Simulation summary

We ran PBEsol on YTaSe4 (P2/c) and found that its mean distance between the Se site and its first-shell neighbors is 2.523 angstrom.

We ran r²SCAN on Ga2Se3 (C2/m) and found that its mean distance between the Se site and its first-shell neighbors is 2.537 angstrom.